Simulation summary

GeIrTa (Pnma) by r²SCAN => enthalpy of formation -0.5 eV atom⁻¹
GaLi3O3 (R-3) by r2SCAN+rVV10 => enthalpy of formation -2.1 eV atom⁻¹
B2Fe3Ga (P6/mmm) by r²SCAN => enthalpy of formation 0.1 eV atom⁻¹
RbNaCaLu4O8 (P21/m) by r²SCAN => enthalpy of formation -3.3 eV atom⁻¹
O6Sc2V3 (C2/m) by HSE => enthalpy of formation -3.0 eV atom⁻¹
Al4B2O9 (Cmc2_1) by r2SCAN+rVV10 => enthalpy of formation -3.1 eV atom⁻¹; vs lab value: Al4B2O9 (orthorhombic): formation enthalpy -4690.7 kJ/mol (298 K)
SrCaSi (Pnma) by r2SCAN+rVV10 => enthalpy of formation -0.6 eV atom⁻¹
AsNi2 (Cmc2_1) by r²SCAN => enthalpy of formation -0.2 eV atom⁻¹
Hf3O (R-3c) by r²SCAN => enthalpy of formation -1.5 eV atom⁻¹
Ca9Cd4O17Sr4 (P4/mmm) by r²SCAN => enthalpy of formation -2.6 eV atom⁻¹
Bi7Lu4PbTe18 (P-3m1) by r2SCAN+rVV10 => enthalpy of formation -0.7 eV atom⁻¹
As17Nb24S10 (Cm) by r²SCAN => enthalpy of formation -0.9 eV atom⁻¹
MgO2 (Pnnm) by r2SCAN+rVV10 => enthalpy of formation -1.9 eV atom⁻¹; vs lab value: MgO2 (Pa-3): formation enthalpy -148.9 kcal/mol, or -2.152 eV/atom (298 K)
Au4NTi2 (P-3m1), without spin polarization by r²SCAN => enthalpy of formation -0.7 eV atom⁻¹
CsZr3N4 (R-3m) by r2SCAN+rVV10 => enthalpy of formation -1.6 eV atom⁻¹
Mn2FeN3 (I4/mmm) by r²SCAN => enthalpy of formation -0.4 eV atom⁻¹
AsIn (P4_2/mnm) by r²SCAN => enthalpy of formation -0.3 eV atom⁻¹; vs lab value: AsIn (F-43m): formation enthalpy -58.6 kJ/mol (298 K)
ScAlTe (P4/nmm) by r2SCAN+rVV10 => enthalpy of formation -0.7 eV atom⁻¹
Hg2Rh5RuTi7 (I4mm) by r²SCAN => enthalpy of formation -0.6 eV atom⁻¹
AuMn11Se12 (C2/m) by r2SCANh => enthalpy of formation -0.9 eV atom⁻¹
AgO32Sr16Zr7 (P-1) by r2SCAN0 => enthalpy of formation -3.2 eV atom⁻¹
Cs3InO3 (P-1) by HSE => enthalpy of formation -1.3 eV atom⁻¹
Ir3Pt2Sn4Bi2 (P-3m1) by r²SCAN => enthalpy of formation -0.3 eV atom⁻¹
MgO6Zn5 (C2/m) by r²SCAN => enthalpy of formation -1.8 eV atom⁻¹